bare C54-TiSi2(001) substrate against an amorphous SiO2 substrate with 4.1 × 10¹⁴ OH/cm², initial uptake of MoCl5 after the inhibitor bis(dimethylamino)dimethylsilane (100 Pa; a layer with a one-molecule gap in each cell wherever it stays), precursor at 10 Pa
functional: transition-state theory on optB88-vdW//r²SCAN+rVV10 (no better than guessing on published processes)
remark: r2SCAN+rVV10 missed its lab check on sticking probabilities; first steps on ideal surfaces, not a film's selectivity; one patch of a glass that a learned potential made; the slab has a lower form; this approach missed its lab check on selectivity
log10 of the uptake rate on TiSi2(001) over that on SiO2 (250 °C): 4.1